Calculated properties

With PBEsol, we obtain for Ge3Si3N8 (space group P-6) a unit-cell edge length a of 7.836 angstrom and a c-axis length of 2.995 angstrom.
With PBE, we obtain for a (110) film of GaBi (thickness ≈ 13 Å) (remark: doubtful) a DOS near EF (about ±0.2 eV) of 0.050 states/eV per atom.
Calculations on the (100) surface plane of tetragonal MoGeSi (space group I4mm) (8.2 Å thick layer) with PET-OMat-S (machine-learned potential) yield a surface energy γ of 2.09 J/m².
Calculations on the (11-20) surface plane of hexagonal HfZr3 (space group P-6m2) (9.5 Å thick layer) with PBEsol yield a nearest-neighbor distance averaged over all atoms of 3.012 angstrom, a slab thickness between the outermost nuclei of 7.713 angstrom and a minimum interatomic distance of 2.983 angstrom.
Calculations on the (001) surface plane of fcc Cu (7.2 Å thick layer) with PBE yield a DOS near EF (about ±0.2 eV) of 0.355 states/eV per atom.
With PBE+rVV10L, we obtain for the (11-20) surface of WC-type MoN (space group P-6m2) (10.1 Å film) a DOS near EF (about ±0.2 eV) of 0.551 states/eV per atom.
Calculations on the (110) surface plane of tetragonal TiAuCu2 (space group P4/mmm) (6.7 Å thick layer) with BLYP (remark: doubtful: it includes the strain energy of another functional's geometry) yield a surface energy γ of 1.04 J/m².
Calculations on the (001) surface plane of monoclinic KSbS2 (space group C2/c) (8.8 Å thick layer) with PBE0@PBE yield an electron affinity χ of 2.63 eV.
Calculations on YAs (space group I4/mmm) with r2SCAN yield a calculated VBM–CBM gap of 0.00 eV.
Calculations on V_Na⁰ in rhombohedral Na2Sb4O11 (space group R-3c) (34-atom simulation cell, with respect to the elemental phases) with LDA (remark: doubtful: it includes the strain energy of another functional's geometry) yield a ΔEf of 5.61 eV.
With LDA, we obtain for a sheet of monoclinic CrBr2 (space group C2/m) (N = 4 layers) (remark: not the ground state) a largest local magnetic moment (spin contribution) of 3.907 μ_B.
Calculations on the (100) surface plane of tetragonal TiMoC (space group I-4m2) (8.5 Å thick layer) with r2SCAN yield a nearest-neighbor distance averaged over all atoms of 2.041 angstrom, a slab thickness between the outermost nuclei of 6.639 angstrom and a minimum interatomic distance of 1.986 angstrom.
With PBE, we obtain for V_Re⁰ in a sheet of Li2ReCl6 (36-atom simulation cell, with respect to the elemental phases) a ΔEf of 5.99 eV.
With rVV10, we obtain for 3R-NbS2 a DOS near EF (about ±0.2 eV) of 0.995 states/eV per atom and an average band velocity magnitude at EF of 2.066 10⁵ m/s.
Calculations on the (001) surface plane of orthorhombic AlW2 (space group Fmmm) (6.5 Å thick layer) with PET-OMAD-S (machine-learned potential) yield a surface energy γ of 3.95 J/m².
With PBE, we obtain for rhombohedral Sc4GaN5 (space group R-3m) a calculated VBM–CBM gap of 0.39 eV.